DFT results

* surface-hydroxylated m-HfO2(-111) (2.3 OH_t and 2.3 OH_br per nm²), Hf atom (in C9H24HfN3O3; bonded to 3 N, and to 2 O of the surface) of the adsorbed product of the step O-Hf(NEtMe)3* + O3 → O-Hf(NEtMe)2(NMeCHMe-OOOH)* (earlier: Hf(NEtMe)4 binds at O-H and loses NEtMe as HNEtMe), adsorbed at a surface density of 0.76 × 10¹⁴ per cm²: HSE06 ΔSCF on r2SCAN+rVV10 geometries (remark: its lab check passed, but had no case like this; the product may have lower forms; less sure for a transition metal in a compound) E_B(Hf 4f7/2) − E_B(substrate Hf 4f7/2) -0.49 eV